Computed values

Crystal & Space group & Case & Functional & Mean density of states in a window of roughly ±0.2 eV centred on E_F [states/eV per atom] \\
\hline
Ag2CuAl2 & R3m & (11-20) surface, 5.7 Å film & PBEsol & 0.271 \\
HfSeTe & No. 8 & 2D slab, 2L & vdW-DF-cx & 0.143 \\
(100)-oriented RuIr4 surface & No. 87 & 15.1 Å thin film & LDA (VWN) & 1.120 \\
BaSnBi2 & - & film with its surfaces parallel to the (001) planes, slab thickness of about 9 Å, surface indexed in the ordered cell & PBEsol & 0.543 \\